First-principles data

crystal	symmetry	system	theory	remark	result
AgCuIn2Te4	I-42m, #121	-	PBEsol+D3	doubtful: it includes the strain energy of another functional's geometry	E_f -0.2 eV atom⁻¹
RuPtO4	Cmmm, #65	external pressure of 4 GPa	HSE06 hybrid DFT	-	volume per atom 10 Å3/atom
In4GaP4Sb	Imm2	at 1.5 GPa	DFT (PBEsol)	-	lowest optical phonon frequency at Γ (imaginary shown as negative) 30.34 cm⁻¹
H4NF	P-43m, #215	-	GW (G0W0@PBEsol)	-	calculated band gap 10.0 eV
Ta4InGeN2	P-6m2	-	HISS	-	calculated band gap 0.0 eV
Ca4Cu4Sb3As	I4mm, #107	-	HSE06 hybrid DFT	-	volume per atom 22 Å3/atom
Al5N2As3	I-4m2, #119	keeping the Ga5N2As3 lattice	r2SCAN meta-GGA	doubtful	lowest optical phonon frequency at Γ (imaginary shown as negative) 84.13 cm⁻¹
Li2ZrCl6	R-3	-	r²SCAN+D3(BJ)	-	hole effective mass (harmonic mean over directions) 1.491 m_0
MgLu2O4	Cmce	-	SevenNet-0 (machine-learned potential)	-	volume per atom 12 Å3/atom
TiPtO4	I41md, #109	-	SG4	-	elastic-constant Debye temperature TD 482.1 K
W2STeSe2	Cm, #8	-	r²SCAN+rVV10	-	hole effective mass (harmonic mean over directions) 0.897 m_0; maximum phonon frequency at Γ (simulation cell) 406.5 cm⁻¹; W2STe3–W2SSe3 mixing energy (P3m1 endmembers as reference) 7.948 meV atom⁻¹
Ba2Zn2O2SeTe	P3m1, #156	-	r²SCAN+D3(BJ)	without LO-TO splitting	highest-frequency Γ mode without LO–TO splitting 589 cm⁻¹
KRb3Tl2I6	C2, #5	-	DFT (PBEsol)	-	average ε∞ 3.741; zero-frequency electronic refractive index (directional average) 1.934
LaPtSbO6	P312, #149	+0.8% biaxial strain parallel to (0001)	r2SCAN meta-GGA	-	energy relative to the unstrained structure 1.445 meV atom⁻¹; mean biaxial stress (tension positive) 2.065 GPa
Hf2Sb	I4/mmm, #139	-	r²SCAN+SOC	-	density of states within about 0.2 eV of the Fermi energy 0.782 states/eV per atom; mean magnitude of the group velocity on the Fermi surface 3.002 10⁵ m/s
Zr2V3Mn	R-3m	-	DFT (PBEsol)	-	density of states within about 0.2 eV of the Fermi energy 1.198 states/eV per atom; G_Hill 42.16 GPa; E_VRH 116.8 GPa; C11 226.1 GPa; C12 130.9 GPa; C13 143.5 GPa